First-principles data

Q: What does DFT-r2SCAN give for 1.5×10²¹ cm⁻³ Tl-doped Si3Ge (P-4m2 host, Ge-site dopant fraction 12.5%) (ordered alloy, periodic array of neutral dopants, at the undoped r2SCAN lattice, no spin-orbit coupling) (remark: the same calculation in HSE06 missed its lab check)?
A: The optical effective mass (undoped host with as many holes in rigid bands) is 0.373 m_e and the unscreened plasma energy (undoped host with as many holes in rigid bands) is 2.36 eV.

Q: What does TASK on r²SCAN geometries give for InAlP2 (P-4m2) with a substitutional Si concentration of 3.4×10²⁰/cm³ (3.12% of In lattice sites) (ordered alloy, periodic array of neutral dopants, at the undoped r2SCAN lattice, no spin-orbit coupling) (remark: the same calculation in HSE06 missed its lab check)?
A: The optical effective mass (undoped host with as many electrons in rigid bands) is 0.504 m_e and the unscreened plasma energy (undoped host with as many electrons in rigid bands) is 0.965 eV.

Task: estimate the TASK on r²SCAN+rVV10 geometries result for HfS2 (P-3m1) with 2.08% of the S sites occupied by Cl (6.2×10²⁰ cm⁻³) (bulk layered crystal, periodic array of neutral dopants, at the undoped r2SCAN+rVV10 lattice, no spin-orbit coupling) (remark: the same calculation in HSE06 missed its lab check).
Answer: optical effective mass (undoped host with as many electrons in rigid bands) 0.707 m_e and unscreened plasma energy (undoped host with as many electrons in rigid bands) 1.10 eV

Task: estimate the DFT-r2SCAN result for InAlP2 (P-4m2) with a substitutional Cd concentration of 6.8×10²⁰/cm³ (6.25% of In lattice sites) (ordered alloy, periodic array of neutral dopants, at the undoped r2SCAN lattice, no spin-orbit coupling) (remark: the same calculation in HSE06 missed its lab check).
Answer: optical effective mass (undoped host with as many holes in rigid bands) 0.661 m_e and unscreened plasma energy (undoped host with as many holes in rigid bands) 1.19 eV